Computed values

When a (110)-oriented surface of HfIrCu (Cmcm) is calculated with r2SCAN meta-GGA, the surface energy is 2.21 J m⁻².
When TiGeO$_{4}$ (Cmmm) (start: r²SCAN) is calculated with GW (G0W0 from r2SCAN), the calculated band gap is 3.19 eV.
We ran NEVPT2 on ordered Mg$_{0.5}$Zn$_{0.5}$S (P-4m2) and found that its ligand-field excitation energy to the ⁴T_1(F) state of cobalt(II) is 0.824 eV and its energy of the ⁴T_1(⁴P) absorption band of Co²⁺ is 2.35 eV.
When Ta$_{6}$W (R-3) is calculated with r2SCAN+rVV10, the bulk modulus B$_{0}$ is 221 GPa.